ωB97M-V//ωB97X-D3(BJ) predicts that gaseous Co(SiH3)(CO)2 (name: dicarbonyl(silyl)cobalt) (remark: a ground state's spin is unsure) has a singlet–triplet electronic energy gap (ES − ET) of 0.28 eV.
optB88-vdW//r²SCAN+rVV10 gives the reaction Hf(NMe2)4 → C8H23HfN4* + H* (by C-H scission; Hf(NMe2)4 = tetrakis(dimethylamido)hafnium) at a full inhibitor layer of methoxytrimethylsilane (bound by SiMe3(OMe) → SiC4H11O* + ½ H2; 2.7 per nm²) on bare W(110) (1.48 nm² cell) (remark: not checked against measurements; an unconfirmed saddle) an ETS relative to the separated reactants of 0.64 eV, a barrier height measured from the adsorbed state of 1.44 eV and a change in transition-state energy due to the inhibitor (inhibited − uninhibited, most favorable site on each) of 3.57 eV.
r²SCAN+rVV10 with PBEsol's Born charges and ε∞ gives rock-salt BaO (stress-free, space group Fm-3m, pseudocubic axes a ≤ b ≤ c, single domain at 0 K and fixed strain) (remark: not checked against measurements; the soft mode is very sensitive to the pseudopotentials) a dielectric constant along c between fields of ±1 MV/cm of 51.3, a P_ind along c (E = 1 MV/cm) of 4.45 μC/cm² and an energy storage density at 1 MV/cm along c of 2.18 J/cm³.
transition-state theory on HSE06-D3(BJ)//r²SCAN+rVV10 gives the reaction O-H* + MoO2Cl2 → O-MoO2Cl* + HCl at a full inhibitor layer of bis(dimethylamino)dimethylsilane (bound by SiMe2(NMe2)2 + 2 H* → SiC4H13N* + C2H7N; 2.0 per nm²), less one molecule per cell, on amorphous WO3 with 4.1 OH/nm² (model of the native oxide on W) (10 Pa gas pressure, 1.46 nm² cell) (remark: not checked against measurements; from a constrained structure, not a true saddle; one patch of a glass that a learned potential made; with estimated vibrations) a kB T² d ln k/dT for the reaction from the adsorbed state at 400 °C of 0.46 eV, a decadic logarithm of the rate coefficient in s⁻¹ for reaction out of the adsorbed state at 400 °C of 9.8, a log10 of the backward rate constant (s⁻¹) at 400 °C of 10.3 and a log10 of the reactive sticking probability at 400 °C of 0.0.
rev-vdW-DF2 gives CH3 adsorbed on Al-terminated θ-CuAl2(001) precovered with 4.1 CH3 per nm² (surface cell area 1.46 nm²) (remark: the surface itself rearranges) a net charge of the adsorbed species by Bader analysis of -0.70 e, a Δφ on adsorption of -0.02 eV and a wavenumber of the stiffest harmonic adsorbate mode of 3033 1/cm.
ωB97M-V//ωB97X-D3(BJ) predicts that gaseous CF3NF2 (name: pentafluoromethylamine) (remark: not checked against measurements) has an AEA (highly stretched anion) of 1.65 eV.
r²SCAN+rVV10 predicts that the reaction Hf(NMe2)* + 3 F* → Hf vacancy + HfF3(NMe2)(g) at a top Hf atom (originally bonded to already come out onto the surface, 6.3 Å from its site, and has 6 F) on fluorinated (-111) surface of monoclinic HfO2 with 18.3 F atoms per nm² (on a reconstructed surface, cell area 1.31 nm²) (remark: not checked against measurements; the surface has many rebuilt forms, and lower ones may exist; the surface is metastable, as it has a lower form) has an E_des of the etch product of 3.00 eV.
PBE0-D3(BJ)//ωB97X-D3(BJ) gives the gas-phase ion-pair formation e⁻ + MoCl4(OH) → MoCl4⁺ + OH⁻ + e⁻ (remark: not checked against measurements) a thermochemical threshold at 0 K of 9.66 eV.
LC-ωPBE-D3(BJ)/SMD//B3LYP-D4 predicts that the aqueous cleavage of the Si-O bond of Si(OH)3-OGa(OH)2(H2O) (a cluster model of a silicate of Ga) by HF2⁻ (3 further explicit waters, etchant at 1 mol/L, associative path) (remark: this method missed its lab check; the metal has fewer neighbors than in many solids, so may react far more easily than its film; the metal may hold too few waters; forms with a further bridge, which can be much lower, were left out) has a Gibbs energy of activation at 25 °C taken as the largest increase from the reactants or any preceding minimum of 43.1 kJ mol⁻¹ and a log10 of the reaction rate per bond in 1/s from the Eyring equation at 25 °C with 1 M etchant of 5.2.
rev-vdW-DF2 predicts that the band of the Si-O stretch of OH bonded to Si (mixed with the torsion of OH bonded to Si; motion of the slab's own bonds; 2 modes per cell) at the reacting site after the step O-H* + Hf(NEtMe)4 → O-Hf(NEtMe)3* + HNEtMe on SiO2(101) (α-cristobalite, 4.9 single silanols/nm²) (cell area 1.6 nm²) (remark: such values missed their lab check in r2SCAN+rVV10; the product may have lower forms) has an intensity-weighted band center in the harmonic approximation of 953 1/cm.
RPBE//r²SCAN+rVV10 predicts that the reaction Sr* + 2 F* → Sr vacancy + SrF2(g) at a top Sr atom (originally bonded to 7 F) on (111) facet of SrF2 (1.29 nm² surface cell) (remark: not checked against measurements) has an E_des of the etch product of 5.05 eV.
DFT (LDA) predicts that polar orthorhombic (Pca21) Hf0.5Zr0.5O2 with Ba on 6.25% of the cation sites and compensating vacancies on 3.12% of the O sites (stress-free, one quasi-random Hf15Zr15Ba2O62 cell, uniform polarization reversal with oxygen crossing the cation planes, through Pbcm) (remark: not checked against measurements) has a polarization switching barrier of 124.9 meV per formula unit, a reaction energy of polarization switching, E_final − E_initial, without dopant rearrangement of -0.3 meV per formula unit and a spontaneous polarisation along c, taken as half the switched charge of 60.0 μC/cm².
optB86b-vdW predicts that a bilayer of GaSe-type In2SSe (S-In-In-Se from the bottom) on InSe in AbbA BccB stacking (bottom-up stacking notation, uppercase anions, strained into a commensurate 1×1 cell) (remark: not checked against measurements) has an absolute VBM position (referenced to the vacuum above) of -5.788 eV and a conduction-band minimum (CBM) measured from the upper-surface vacuum level of -4.731 eV.
r²SCAN+rVV10 predicts that AlHMe2 adsorbed on bare cubic TaN(100), distorted (non-dissociative adsorption, θ = 0.65 nm⁻²) (remark: the thin slab distorts; the surface is metastable, as it has a lower form) has a shortest bond from adsorbate C to surface Ta of 2.60 Å, a shortest bond from adsorbate H to surface Ta of 1.94 Å, a shortest bond from adsorbate Al to surface N of 1.86 Å, a largest change in aluminum-hydrogen bond length on adsorption of 0.138 Å and a largest change in aluminum-carbon bond length on adsorption of 0.067 Å.
r²SCAN+rVV10 predicts that HBr on a fluorinated bixbyite Y2O3(111) slab with 3.1 F in bridging sites per nm² (coverage 0.52 per nm², reacted: split into Br (on Y) and H (on O), 1 Br-H bond opened) (remark: not checked against measurements; other products may be lower) has an adsorption energy with surface reaction, referenced to the gas-phase molecule (exothermic negative) of -2.88 eV.
r²SCAN+rVV10 gives the etch step *ZrF5 + *O + HF(g) + HF(g) → *ZrF5-F + *O-H + HF(g) (HF splitting its H-F bond over ZrF5 and O, with a second HF as the proton's relay) on fluorinated monoclinic ZrO2(-111), with 18.0 F per nm² (1.33 nm² cell) (remark: the surface is metastable, as it has a lower form) an E_HOMO − E_vac of the slab before reaction of -9.62 eV and a slab conduction band minimum (CBM) including surface states, relative to vacuum, before reaction of -4.91 eV.
harmonic transition-state theory on optB88-vdW//rev-vdW-DF2 predicts that the reaction Co(iPr-amd)* → Co(CH3CH(CH2)NC(CH3)NCH(CH3)CH3)* + H* on Al/Co-terminated CoAl(110) (iPr-amd: N,N'-diisopropylacetamidinate) (remark: the same calculation in rev-vdW-DF2 missed its lab check on barriers; the program warned about an electronic state) has a log10 of the rate constant of the forward reaction in s⁻¹ at 200 °C of 6.2, a log10 of the rate constant of the forward reaction in s⁻¹ at 300 °C of 7.6, a log10 of the rate constant of the forward reaction in s⁻¹ at 400 °C of 8.7 and a log10 kb (s⁻¹ per site, unit coverages) at 300 °C of 5.0.
LC-ωPBE-D3(BJ)/SMD//B3LYP-D4 with no outer waters gives the reaction [Co(H2O)6]³⁺ + C2O4²⁻ ⇌ [Co(C2O4)(H2O)4]⁺ + 2 H2O in aqueous solution (ligand, in any protonation state: oxalate) (remark: the same calculation in ωB97M-V/SMD missed its lab check; the method's mean absolute error on like measurements is 8.8 log units) a log10 of the association constant at 25 °C of 30.7.
CCSD(T)//ωB97X-D3(BJ) predicts that the gas-phase dissociative electron attachment e⁻ + Ru(allyl)2 → Ru(allyl) + allyl⁻ (remark: not checked against measurements; a ground state's spin is unsure) has a thermochemical threshold at 0 K of 2.90 eV.
DFT-PBEsol predicts that interstitial B at the Σ3 (112)[1-10] symmetric tilt grain boundary in fluorite CoSi2 (solute coverage 0.96 atoms/nm²) (remark: not checked against measurements) has a segregation energy from the same sort of site in bulk CoSi2 (negative if bound) at the most stable site of -1.51 eV.
transition-state theory on rev-vdW-DF2//r²SCAN+rVV10 predicts that the reaction Mg(C5H5)2(g) + H* → MgC5H5* + C5H6(g) (exchange with a surface group; the molecule's C atom bonds to the surface group's H atom, and the rest of the molecule stays on the surface) at a surface Al atom on H-covered AlN(0001) (H on three top atoms in four, 1.00 nm² cell) (remark: not checked against measurements; the products lie above the transition state) has a lg(k/s⁻¹), intermediate → TS, at 1100 °C of 5.8, a lg(k/s⁻¹), intermediate → TS, at 1350 °C of 7.0 and a lg(k/s⁻¹), intermediate → TS, at 1600 °C of 7.8.
HISS gives a-InGaZnO (In:Ga:Zn = 5:1:6) with one O atom replaced by F (O site, d(In–O) = 2.14, 2.20, 2.21 Å in the defect-free cell, EF = E_CBM, chemical potentials from ½F2 and ½O2) (remark: a learned potential made the glass; not checked against measurements; one site in one model; includes a lasting rearrangement of the glass) an E_form, charge state -1 of -0.34 eV.
r²SCAN ΔSCF predicts that a Ga atom (with a share of the trapped electrons; neighbours O at 1.88, 1.90 and 1.98 Å; nearest metal Zn at 2.33 Å; 4.4 Å from the defect) at interstitial H (charge -1; as a hydroxyl; nearest metals Zn at 2.3 Å, Ga at 2.3 Å, Ga at 2.5 Å, Ga at 3.2 Å and Zn at 3.3 Å) in amorphous Ga-Zn oxide (Ga:Zn = 1:1) (remark: not checked against measurements; a learned potential made the glass; it may ionize in a larger cell; metals trap two of the electrons, and in HSE06 such forms are almost never as stable as charge +1; includes a lasting rearrangement of the glass; without the cell's charged background, about 0.2 eV higher per unit of positive charge) has an EB(Ga 2p) − ⟨EB(Ga 2p, defect-free film)⟩ of -0.91 eV.
rev-vdW-DF2//r²SCAN+rVV10 predicts that the reaction MoCl5 → MoCl4* + Cl* at a full inhibitor layer of butylphosphonic acid (bound by BuPO3H2 → PC4H10O3* + ½ H2; 5.7 per nm²) on bare Ru(0001) (1.57 nm² cell) (remark: not checked against measurements; from a constrained structure, not a true saddle; the inhibitors move aside, over an unknown barrier; the reference layer relaxed to a lower form) has an ETS relative to the separated reactants of 4.41 eV and a change in transition-state energy due to the inhibitor (inhibited − uninhibited, most favorable site on each) of 9.49 eV.
r²SCAN-D4//ωB97X-D3(BJ) predicts that the gas-phase dissociative ionization e⁻ + SiF4(thf) → SiF4⁺ + THF + 2 e⁻ (thf: tetrahydrofuran) (remark: not checked against measurements) has a thermochemical threshold at 0 K of 14.99 eV.
rev-vdW-DF2 predicts that NH* → H* + N* on Ir(211) (remark: this method missed its lab check) has an activation energy from the adsorbed reactant of 1.17 eV.
LAK on r²SCAN geometries predicts that an O atom (bonded to 1 In and 3 Zn; to 4 Zn without the defect; 2.80 Å from the defect) at interstitial H (charge -1; as a hydroxyl; nearest metals Ga at 2.5 Å, Zn at 2.6 Å, Zn at 2.7 Å, In at 2.7 Å and Zn at 2.8 Å) in amorphous InGaZnO4 cooled from the melt at 270 K/ps (remark: such values missed their lab check; a learned potential made the glass; it may ionize in a larger cell; metals trap two of the electrons, and in HSE06 such forms are almost never as stable as charge +1; includes a lasting rearrangement of the glass) has a NQCC C_Q for ¹⁷O of 2.77 MHz.
rev-vdW-DF2//r²SCAN+rVV10 predicts that the reaction RuO4 → RuO3* + O* on disordered RuO2 layer on Ru(0001), with 3.8 OH per nm² (a model of ruthenium's native oxide) (1.57 nm² supercell) (remark: r2SCAN+rVV10 missed its lab check on barriers; its electronic state is in doubt; one patch of a glass that a learned potential made) has an ETS relative to the separated reactants of -0.94 eV.
CCSD(T)//PBE0-D3(BJ) predicts that the gas-phase reaction [GaH2I]2 → 2 GaH2I (remark: not checked against measurements) has a ΔH_diss at 298 K of 94.4 kJ mol⁻¹.
a collision-limit estimate on r²SCAN-D4//PBE0-D3(BJ) with Lindemann falloff gives the gas-phase reaction Ru(acac)2(CO)2 → Ru(acac)(CO)2 + acac (acac: acetylacetonate) (remark: not checked against measurements) a log k upper limit (base 10, k in s⁻¹) at 300 °C and 100 Pa N2 of -7.2.
HSE06 (relaxed in HSE06) predicts that interstitial O in amorphous In-Zn oxide (In:Zn = 5:1) (at a site where it rests at charge 0 as a peroxide ion, with O bonded to In at 2.16 Å, In at 2.24 Å, and O bonded to In at 2.16 Å, In at 2.28 Å, Fermi level at the conduction band minimum, against ½O2) (remark: a learned potential made the glass; not checked against measurements, and a related check on crystals missed; one site in one model) has an E_form, charge state 0 of 0.60 eV.
r²SCAN+rVV10 gives wurtzite AlN with 33.3% In on the cation sublattice ((0001) film, in-plane biaxial strain +1%, a single quasi-random Al32In16N48 configuration) (remark: not checked against measurements) a c-axis longitudinal speed of sound under open-circuit conditions of 8.30 km s⁻¹.